| Formula | Space group | Case | Method | Remark | Result | experimental value |
|---|---|---|---|---|---|---|
| monoclinic MgZnAs2O7 | C2 | C2 configuration, 100% heteroatomic pairs | HSE06@PBE | doubtful: the cell's symmetry or starting geometry may have kept it from a lower structure | theoretical bandgap energy 4.63 eV | - |
| cubic Fe3O4 | F-43m | - | revPBE | - | net magnetic moment μ 1.29 μB per atom | Fe3O4 (magnetite): saturation moment per atom = 0.6 μB (extrapolated to 0 K) |
| rhombohedral MgZnO2 | R-3m | uniaxial strain ε = -2% along [0001] | rigid-ion Morse (force field) | - | mean atomic volume 9.2 Å^3/atom | - |
| Zn2Cd4SeTe5 | Pmm2 | +0.8% biaxial strain in the (010) plane | SevenNet-0+D3(BJ) (machine-learned potential) | - | strain energy Es 0.711 meV atom⁻¹; half-trace of the in-plane stress tensor (compression negative) 0.458 GPa | - |
| orthorhombic SnPN3 | Amm2 | - | r2SCAN | - | hole eff. mass (directional harmonic avg.) 0.897 mₑ | - |
| trigonal Cd3Se2Te | P3m1 | - | PBEsol | without LO-TO splitting | ω_max(Γ) 188 1/cm | - |
| orthorhombic Cs2Sn2Cl3Br3 | Pmm2 | under biaxial strain of -1.2% in the (001) plane | PBEsol | - | strain energy Es 1.347 meV atom⁻¹; half-trace of the in-plane stress tensor (compression negative) -0.471 GPa | - |
| monoclinic La2LuAlO6 | C2/m | - | r2SCAN | - | mean atomic volume 12.8 Å^3/atom | - |